First-principles data

At the WC level, BaO3Sb in No. 221 (external pressure of 2 GPa) shows a density of states N(E) averaged over approximately E_F ± 0.2 eV of 0.145 states/eV per atom.
At the HSE level, CrMo2N4Ru in No. 164 shows a density of states N(E) averaged over approximately E_F ± 0.2 eV of 0.481 states/eV per atom.
At the r²SCAN level, Hf4N4Nb in No. 87 shows a density of states N(E) averaged over approximately E_F ± 0.2 eV of 0.300 states/eV per atom, a modulus of rigidity (Hill average) of 153.1 GPa, an E_Hill of 382.4 GPa, a C11 of 476.9 GPa, a C12 of 176.6 GPa and a C13 of 119.7 GPa.
At the SOGGA level, Al3GeIrSnY3 in No. 174 (uniaxial [11-20] strain of -0.75%) shows a density of states N(E) averaged over approximately E_F ± 0.2 eV of 0.264 states/eV per atom.